Simulation summary

ZrScInC (P-6m2) (-2% biaxial strain in the (10-10) plane) was studied in r2SCAN meta-GGA, where its c equals 14.80 Å, its ρ_calc equals 6.089 g/cc, its ⟨dNN⟩ equals 2.486 Å, its shortest bond length from Sc to its first coordination sphere equals 2.309 Å, its distance from scandium to the furthest atom in its first coordination sphere equals 2.352 Å and its strain perpendicular to the (10-10) plane equals 1.040 %.
Ta2As3P (#8) was studied in DFT (PBE) (remark: without LO-TO splitting), where its highest optical phonon frequency at Γ equals 337 1/cm.
TeMoO6 (#11) was studied in HSEsol, where its calculated band gap equals 0.00 eV.
Ge2Si (#12) (+1% (001) biaxial strain, out-of-plane dimension fixed) was studied in GW (G₀W₀@PBEsol), where its calculated band gap equals 0.80 eV.
W3MoSe8 (Pmm2) (+1.5% biaxial strain in the (010) plane) was studied in PBE+D3(BJ) (remark: doubtful), where its electron band mass equals 0.73 m0.
MgLa2TiO6 (P21/c) (-3% biaxial strain in the (001) plane) was studied in DFT (PBE), where its distance from titanium to the furthest atom in its first coordination sphere equals 2.006 Å and its strain perpendicular to the (001) plane equals 2.669 %.
GeSiC2 (P-6m2) (-1% uniaxial strain along [0001]) was studied in PET-OMAD-S+D3(BJ) (machine-learned potential), where its cell volume per atom equals 13.9 Å^3/atom.
MgZn2O3 (#156) (P3m1 chemical order, 17% hetero-pairs) was studied in rigid-ion Morse (force field), where its cell volume per atom equals 11.8 Å^3/atom.